Compound, Space group, Method, Result
Bi2 O6 Sr1, "P-31m, trigonal", HSE06 hybrid DFT, "BTE-calculated a-axis lattice thermal conductivity κ_L at T = 300 K at the HSE06 level 7.65 W/(m·K); bb component of the lattice thermal conductivity tensor at 300 K (BTE with HSE06 force constants) 7.65 W/(m·K); lattice thermal conductivity along the c axis at 300 K (BTE, HSE06) 3.48 W/(m·K); Λ_50 at 300 K (phonon BTE, HSE06) 44.4 nm; isotopically pure mean κ_L at 300 K (HSE06, BTE) 6.27 W/(m·K); τ_4ph⁻¹/τ_tot⁻¹ for heat-carrying phonons at T = 300 K (HSE06, Boltzmann equation) 6.0 %"
Cu3 Sb1 Te4, "I-42m, tetragonal", r2SCAN meta-GGA, "Λ at κ_cum/κ_L = 0.5 (r2SCAN phonon BTE, 300 K) 73.4 nm; Γ_4ph/Γ_total of heat-carrying phonons at 300 K (r2SCAN, BTE) 15.6 %"
As2 Be1 Ge1, "I-42d, tetragonal", r2SCAN meta-GGA, "max. principal κ_L (300 K, BTE, r2SCAN) 46.57 W/(m·K)"
ordered Mg0.4Cd0.2Zn0.4S, "I-4m2, tetragonal", r2SCAN meta-GGA, average volume per atom 22 Å³/atom